Simulation summary

rhodonite (MnSiO3) (P-1), (01-1) surface, ending in half a plane of O over Mn (out of MnO), O (out of MnO), half a plane of O and Si, from the bulk band edges; hybrid DFT (HSE06); E_vac − E_VBM: 7.0 eV
LaCuOSe (P4/nmm), Tb on La's site, in the growth that favours it most; r²SCAN with HSE06 band edges; defect formation energy E^f for a mid-gap Fermi level: 0.16 eV